{"formula": "gallium(III) antimonide (GaSb)", "sg": "F-43m", "case": "uniaxial tension along [111] superimposed on a constant hydrostatic pressure of 4 GPa, other stress components relaxed, stress and strain relative to the hydrostatic state", "xc": "DFT (r2SCAN)", "transverse strain along [1-10] at 1% tensile strain [%]": -0.2, "transverse strain along [1-10] at 2.5% tensile strain [%]": -0.6, "transverse strain along [1-10] at 5% tensile strain [%]": -1.0, "transverse strain along [1-10] at 7.5% tensile strain [%]": -1.4, "transverse strain along [1-10] at 10% tensile strain [%]": -1.8, "transverse strain along [1-10] at 12.5% tensile strain [%]": -2.1}
{"formula": "one Ta atom on free-standing monolayer 1H-MoS2 with one S vacancy in the upper face, at 2% biaxial tension", "xc": "r²SCAN+rVV10", "remark": "not checked against measurements; from below, a trap on the path costs more to leave; leaving the opening costs more", "penetration barrier from above, relative to the landing site [eV]": 2.78, "through-sheet diffusion barrier from below, starting at the landing site [eV]": 1.51}
{"formula": "SiH2CH3 on Co/Si-terminated CoSi(100) with preadsorbed Cp (1.9 nm⁻²)", "case": "1.56 nm² surface supercell", "xc": "rev-vdW-DF2", "remark": "this method missed its lab check on clean surfaces; the clean surface's cell may differ in width", "coverage-induced change in adsorption energy from the clean surface (positive if weaker) [eV]": -0.05}
{"formula": "hydroxylated m-HfO2(-111) with 2.3 terminal OH, 2.3 bridging OH and 2.3 H2O per nm²", "case": "surface Hf atom (bonded to 6 O, and to F of the adsorbate; 2.4 Å below the adsorbate-free surface's top heavy atom) beside reacted HF (split into F (on Hf) and H (on O)), surface coverage 0.76 nm⁻²", "xc": "PBEsol ΔSCF on r²SCAN+rVV10 geometries", "remark": "its lab check passed, but had no case like this; its calibration, in a metal, may not carry over; other products may be lower; less sure for a transition metal in a compound", "Hf 4f7/2 binding energy (referenced to the vacuum level of the adsorbate-free surface, calibrated to one measured line) [eV]": 20.70}
{"formula": "scandium trialuminide (Al3Sc)", "sg": "Pm-3m", "case": "randomly placed interstitial B atoms, concentration of 12.0 per 100 host sites", "xc": "DFT (PBEsol)", "typical nearest-neighbor distance d(B–B) [Å]": 3.09, "typical dNN(B→Sc) [Å]": 2.24, "typical dNN(B→Al) [Å]": 2.07, "typical nearest-neighbor distance d(Sc–Sc) [Å]": 3.99, "typical dNN(Sc→Al) [Å]": 2.84, "typical nearest-neighbor distance d(Al–Al) [Å]": 2.86}
{"formula": "Mg,Nb-codoped polar orthorhombic ZrO2 (Pca2₁) with 3.12% Mg and 6.25% Nb on the cation sites", "case": "stress-free, single Zr29Nb2MgO64 special quasirandom structure, collective polarization reversal through the Pbcm intermediate with oxygen crossing the cation planes", "xc": "DFT (r2SCAN)", "remark": "not checked against measurements", "ferroelectric switching barrier [meV per formula unit]": 136.3, "end-point energy difference of the switching path (final minus initial) at fixed dopant arrangement [meV per formula unit]": -2.0, "switched charge density along c divided by two (Ps) [μC cm⁻²]": 69.0}
{"formula": "rutile SnO2", "sg": "P42/mnm", "case": "Ga on Sn's site next to In on Sn's site, in its lowest form at each charge", "xc": "DD-r²SCAN", "remark": "not checked against measurements", "ΔV_rel (q = -1, EF = EV) [Å^3]": 1.2, "V_rel (q = -1, EF = CBM) [Å^3]": -7.4}
{"formula": "the reaction cyclo[C(CHCH2)CHCHCHCH]* → cyclo[C(CHCH)CHCHCHCH]* + H* on Al-terminated Ni2Al3(10-11)", "xc": "RPBE//rev-vdW-DF2", "forward barrier Ea,fwd, referenced to the adsorbed reactant [eV]": 1.87}
{"formula": "SiC", "sg": "F-43m", "case": "in hydrostatic tension", "xc": "RPBE", "hydrostatic stress σh (tension positive) at 12% average linear strain [GPa]": 34.3, "hydrostatic stress σh (tension positive) at 14% average linear strain [GPa]": 35.2, "hydrostatic stress σh (tension positive) at 16% average linear strain [GPa]": 35.3, "hydrostatic stress σh (tension positive) at 18% average linear strain [GPa]": 34.8, "hydrostatic stress σh (tension positive) at 20% average linear strain [GPa]": 33.9}
{"formula": "Ge(110) with a monolayer of H (one on each outermost Ge atom)", "case": "etch step (*Ge)(*GeH)2Ge• + Cl2(g) → (*Ge)(*GeH)2GeCl + Cl(g) (the dangling bond taking Cl from Cl2), 1.36 nm² supercell", "xc": "RPBE//r²SCAN+rVV10", "remark": "not checked against measurements; without the halogen atom's spin-orbit coupling", "reactant adsorption energy (negative if bound) [eV]": 0.05}
{"formula": "amorphous In2O3", "case": "In atom (bonded to 5 O; 2.90 Å from the defect) at interstitial H (charge -1; as H on metal; nearest metals In at 1.9 Å, In at 2.0 Å, In at 2.9 Å, In at 3.3 Å and In at 3.4 Å)", "xc": "DFT (r2SCAN)", "remark": "not checked against measurements; a learned potential made the glass; the structure isn't a minimum in HSE06; usually not the lowest form at this charge; without the cell's charged background, about 0.2 eV higher per unit of positive charge; with the core hole its sign may differ", "In 1s binding energy shift without final-state effects, relative to the In average in the defect-free film [eV]": 0.24, "ΔEB(In 1s, initial state) with respect to the same site in the defect-free cell [eV]": -0.02}
{"formula": "Mo(110) with 0.5 ML O in threefold hollows, (2×1)", "case": "one impact of a neutral 50 eV Ar atom, incident at 75° from the normal, on a line that passes 1.77 Å from O 1.1 Å above the top and 0.94 Å from O 1.1 Å above the top, slab at 0 K, at the moment of the greatest force on the projectile", "xc": "RPBE on r²SCAN geometries", "remark": "not checked against measurements; one trajectory, not a mean", "potential energy U, with U = 0 for the slab at rest and the projectile infinitely far away [eV]": 5.43}
{"formula": "an extra Mo atom in amorphous TaC", "case": "relaxed from the largest voids, mean over sites", "xc": "DFT (r2SCAN)", "remark": "this method missed its lab check; a learned potential made the glass; a lower path may be missing; an estimate, as the glass settled further at some sites; the glass settled further at some sites; single hops understate the barrier to diffusion", "solution energy at the saddle point of the lowest-barrier hop, relative to bulk Mo [eV]": 1.71}
{"formula": "zinc-blende InSb", "sg": "F-43m", "case": "interstitial Ag", "xc": "hybrid DFT (HSE06)", "d_min(Ag–Sb), q = +1 [Å]": 2.87}
{"formula": "Pd-doped stepped Ir(211) (one dopant atom on the Ir site 2.2 Å below the surface)", "xc": "BEEF-vdW on rescaled rev-vdW-DF2 geometries", "remark": "the same calculation in rev-vdW-DF2 missed its lab check on pure metals", "formation energy of substitutional Pd on the Ir site (referenced to the elemental solids) [eV]": 0.34, "E_seg (vs. equivalent site 4.6 Å deep, negative when this site is preferred) [eV]": -0.17}
{"formula": "amorphous In-Ga-Zn oxide (In:Ga:Zn = 10:1:1)", "case": "metal with the most spin at an O vacancy holding one H (charge 0; with one electron trapped on metals)", "xc": "LAK on r²SCAN geometries", "remark": "not checked against measurements; a learned potential made the glass; the isotropic part lacks core polarization; such forms are almost never the stable ones; most sites may ionize in a larger cell; some sites have a separate and much higher structure than the next lower charge's", "isotropic ¹¹⁵In hyperfine coupling, mean over 6 sites where that is In [MHz]": 4816, "lowest ¹¹⁵In Fermi contact hyperfine coupling over 6 sites where the metal in question is In [MHz]": 1823, "isotropic part of the ¹¹⁵In hyperfine tensor (highest across 6 sites where the atom concerned is In) [MHz]": 7065, "spread (1σ) of the ¹¹⁵In Fermi contact coupling constant over 6 sites where that is In [MHz]": 2058}
{"formula": "the Si-terminated fluorite CoSi2(111) / 4 atomic planes of hcp Ti(0001) / Si-terminated fluorite CoSi2(111) junction", "case": "listed from the bottom up, matched at 7:12:7 surface cells, strained by up to 1.5%, each crystal's close-packed rows turned from the last one's by 11° then 11°, the two leads aligned", "xc": "RPBE", "remark": "the same calculation in r2SCAN missed its lab check; an idealized interface; a layer is distorted or partly rebuilt", "work of adhesion (between the lower CoSi2 and the Ti) [J/m²]": 3.35, "work of adhesion Wad between the Ti layer and the top CoSi2 layer [J/m^2]": 3.39}
{"formula": "SnF4 (001)", "case": "reaction Sn* + 4 F* + 3 Htfac(g) → Sn vacancy + SnF(tfac)3(g) + 3 HF(g) (tfac = trifluoroacetylacetonate) at a top Sn atom (originally bonded to 6 F), surface unit cell of 1.65 nm²", "xc": "rev-vdW-DF2//r²SCAN+rVV10", "remark": "r2SCAN+rVV10 missed its lab check on which materials etch", "overall energy of reaction per atom etched [eV]": 3.17}
{"formula": "polar Pca2_1 Hf0.5Zr0.5O2(001) slab between the Ti faces of two TiN(111) electrodes shorted together", "case": "8 cation planes thick, ordered alloy, rock-salt TiN strained to fit the film, abrupt single-domain model, polarization counted from cubic fluorite, with 1/2 F added for each outermost cation at its top interface, at the bottom electrode", "xc": "RPBE on r²SCAN+rVV10 geometries", "remark": "the same calculation in r2SCAN+rVV10 missed its lab check; sensitive to spin; includes any change in the interface's bonding", "change in electron Schottky barrier height on polarization reversal (P away from minus toward the electrode) [eV]": 0.48}
{"formula": "thermal ALD of Rh on Rh(211) from Rh(hfac)(CO)2, then O2, then H2", "case": "doses: 10 Pa for 2 s then 100 Pa for 10 s then 100 Pa for 10 s, with 5 s purges, hfac: hexafluoroacetylacetonate", "xc": "a mean-field microkinetic model on r²SCAN+rVV10//rev-vdW-DF2 (worse than guessing on published processes)", "remark": "this model missed its lab check; every site acts as a step edge in the model; the precursor already loosens a ligand as it lands; the model has no sink for the precursor's carbon, so any that stays limits growth; no sign that the precursor is stable; saturation is unsure, as dense layers rebuild the surface; the slab's lower magnetic state isn't used", "highest temperature of the ALD window, scanned from 50 to 400 °C [°C]": 400}
{"formula": "titanium disilicide (TiSi2)", "sg": "Cmcm", "case": "Cr_Si defect, lowest-energy inequivalent site", "xc": "PBEsol on r²SCAN geometries", "remark": "not checked against measurements", "dissolution energy of Cr with elemental bulk Cr and Si as reference states [eV]": 1.48}
{"formula": "In-Ga-Zn oxide (amorphous, 2:1:3 metal atomic ratio)", "case": "O atom (bonded to 3 In and 1 Zn; 2.96 Å from the defect) at an O vacancy holding one H (charge -1; as H on metal; the missing O was bonded to 2 In and 2 Zn; nearest metals Zn at 1.5 Å, In at 1.7 Å, Zn at 2.1 Å, In at 2.5 Å and In at 3.5 Å)", "xc": "DFT (r2SCAN)", "remark": "such values missed their lab check; a learned potential made the glass; it may ionize in a larger cell; metals trap two of the electrons, and in HSE06 such forms are almost never as stable as charge +1", "¹⁷O C_Q [MHz]": 2.81, "electric-field-gradient (EFG) asymmetry η": 0.89}
{"formula": "aluminium nitride (AlN)", "sg": "P63mc", "case": "Se on N's site at the threading edge (a-type) dislocation, Burgers vector 1/3⟨11-20⟩, line along [0001], glide plane (1-100), core structure: 4 ring, one defect per 10.0 Å of line", "xc": "DFT (r2SCAN)", "remark": "this method missed its lab check in Si; the clean core has a lower form, which was corrected for; the core shifts or is rebuilt, so it depends on the defects' spacing", "defect–dislocation binding energy for q = +1, positive for attraction [eV]": 3.46, "defect–dislocation binding energy for q = 0, positive for attraction [eV]": 5.38}
{"formula": "YAl3N4 (yttrium aluminum nitride)", "sg": "Cm", "case": "Bi_Y defect, chemically ordered alloy, elemental reservoirs (Δμi = 0 for all species)", "xc": "rev-vdW-DF2 with HSE06 band edges", "remark": "not checked against measurements", "formation energy (EF = Eg/2) [eV]": 5.29, "energetically most favorable charge state, Fermi level halfway between VBM and CBM [e]": 1}